compound  symmetry  method  calculated band gap [eV]
rhombohedral CuRb2Cs3SbAs  R3m  evGW@r2SCAN  2.00